Computed values

crystal & space group & system & functional & remark & result & measured \\
\hline
Cr2VWN4 & P3m1 & - & PET-OMat-S (machine-learned potential) & - & formation energy -0.52 eV/atom & - \\
monoclinic Cs1 I2 K1 O12 Ti2 & C2 & +1.6% biaxial strain in the (001) plane & mBEEF & - & computed band gap 2.56 eV & - \\
Pt2ZnGe2 & P-3m1 & at 8 GPa & r2SCAN+SOC & - & computed band gap 0.00 eV & - \\
RhCu7 & P-6m2 & - & PBEsol & - & formation energy 0.26 eV/atom & - \\
tetragonal Se4 Ti1 Zn2 & I$\bar{4}$2m & - & SevenNet-0 (machine-learned potential) & - & elastic constant C44 17.48 GPa; Poisson's ratio (Hill average) 0.277; longitudinal speed of sound in a polycrystal 3.035 km/s; transverse speed of sound in a polycrystal 1.686 km/s; elastic Debye temperature 189.5 K & - \\
C14H4S12 & P-1 & -1.2% biaxial strain in the (010) plane & r2SCAN+D3(BJ) & - & electron effective mass 2.36 m_e & - \\
monoclinic Cu5 Ta1 & C2/m & - & PET-OMat-S (machine-learned potential) & - & bulk modulus 147 GPa & - \\
monoclinic cesium tetrafluoroantimonate & C2 & - & r2SCAN & - & mean distance from the Sb site to its 4 nearest neighbours 2.010 Å & - \\
monoclinic As1 Au3 Cd2 O6 & C2/m & on the lattice of Ag3Cd2AsO6 & PBEsol & - & density of states within about 0.4 eV of the Fermi level 0.188 states/eV per atom & - \\
tetragonal Ag1 Pt2 Sc1 & P4/mmm & - & RPA@r2SCAN & - & formation energy -0.83 eV/atom & - \\
orthorhombic Ge4 Mg1 Sr4 Zn3 & Imm2 & - & SevenNet-0 (machine-learned potential) & without LO-TO splitting & highest zone-center phonon 251 cm-1 & - \\
hexagonal C6 Hf1 Zr5 & P6/mmm & - & HISS+SOC & - & computed band gap 0.00 eV & - \\
AlB2-type CrB2 & P6/mmm & - & PBEsol & - & magnetic moment 0.00 μB/atom & - \\
Fe7Ge & Fm-3m & - & WC & - & density of states within about 0.2 eV of the Fermi level 0.951 states/eV per atom; spin polarisation near the Fermi level -48.95 %; largest spin moment on one atom 2.465 μB & - \\
RaMnTeO6 & P312 & - & PBEsol & - & bulk modulus 100 GPa & - \\
orthorhombic strontium tin oxide & Imma & at 10 GPa & HSE06 & - & lattice constant a 5.606 Å; lattice constant b 7.892 Å; lattice constant c 5.673 Å; density 6.730 g/cm³; mean distance to the nearest neighbour 2.105 Å; shortest distance from O to its first shell of neighbours 2.020 Å & SrSnO3 (perovskite, Pnma) at ambient pressure: density = 6.434 g/cm³ (from unit-cell volume) \\